Simulation summary

DFT (r2SCAN) run on Co2CuTe (space group P4mm) finished: shear modulus of elasticity = 23 GPa, Young's modulus (Y) = 55 GPa
DFT (r2SCAN) run on Ti2Mn3Ge (space group P6_3/mmc) finished: shear modulus of elasticity = 92 GPa, Young's modulus (Y) = 209 GPa
DFT (r2SCAN) run on Ni2GaAl (space group P-6m2) finished: shear modulus of elasticity = 86 GPa, Young's modulus (Y) = 216 GPa
r2SCAN+U+rVV10 run on beta′-molybdenum trioxide finished: shear modulus of elasticity = 31 GPa, Young's modulus (Y) = 75 GPa
DFT (r2SCAN) run on Lu2Sc4ReN8 (space group C2/m) finished: shear modulus of elasticity = 140 GPa, Young's modulus (Y) = 337 GPa
DFT (r2SCAN) run on Ta3C2N (space group Immm) finished: shear modulus of elasticity = 200 GPa, Young's modulus (Y) = 501 GPa
DFT (r2SCAN) run on Cu3Si (tricopper silicide) (space group Pmmn) finished: shear modulus of elasticity = 66 GPa, Young's modulus (Y) = 174 GPa
DFT (r2SCAN) run on LiCu5Pt6O12 (space group P2/m) finished: shear modulus of elasticity = 45 GPa, Young's modulus (Y) = 124 GPa
r2SCAN+U run on CuMg4O5 (space group Pnnm) finished: shear modulus of elasticity = 113 GPa, Young's modulus (Y) = 275 GPa
DFT (r2SCAN) run on CsCa2SmCu8Si6As2 (space group P4/mmm) finished: shear modulus of elasticity = 42 GPa, Young's modulus (Y) = 105 GPa
r2SCAN+U run on BaV10O17 (space group C2/c) finished: shear modulus of elasticity = 90 GPa, Young's modulus (Y) = 230 GPa
DFT (r2SCAN) run on Mo3O2S4 (space group Cm) finished: shear modulus of elasticity = 28 GPa, Young's modulus (Y) = 69 GPa
r2SCAN+rVV10 run on Ac4SbSi2O8Br (space group P2_1/m) finished: shear modulus of elasticity = 43 GPa, Young's modulus (Y) = 112 GPa
r2SCAN+rVV10 run on Ca2Mg(CN2)3 (space group R-3c) finished: shear modulus of elasticity = 21 GPa, Young's modulus (Y) = 58 GPa
DFT (r2SCAN) run on KBaHf6N9 (space group P312) finished: shear modulus of elasticity = 81 GPa, Young's modulus (Y) = 205 GPa
DFT (r2SCAN) run on SrCa3Ni13 (space group R3m) finished: shear modulus of elasticity = 37 GPa, Young's modulus (Y) = 97 GPa